DFT results

LuAlO3 (LuAP) (P2_1/m) was studied in r²SCAN, where its mean distance from the Lu site to its 6 nearest neighbours equals 2.233 Å.

LuScGe2O7 (C2) was studied in HSE, where its mean distance from the Lu site to its 6 nearest neighbours equals 2.246 Å.

Within r²SCAN, C-type lutetium pyrosilicate is found to have a mean distance from the Lu site to its 6 nearest neighbours of 2.225 Å.

Li2LuBiTe4 (P2/m) was studied in HSE, where its mean distance from the Lu site to its 6 nearest neighbours equals 3.050 Å.